When Ni7 Si4 [P-6m2, no. 187] (+1% equibiaxial strain in (0001), other strain components zero) is calculated with PBE, the D(E) averaged from about 0.4 eV below to about 0.4 eV above E$_{F}$ is 0.495 states/eV per atom.
When α-SnO is calculated with LDA, the D(E) averaged from about 0.4 eV below to about 0.4 eV above E$_{F}$ is 0.055 states/eV per atom and the energy difference ΔE with respect to Cmce (form 1) is -139.2 meV atom⁻¹.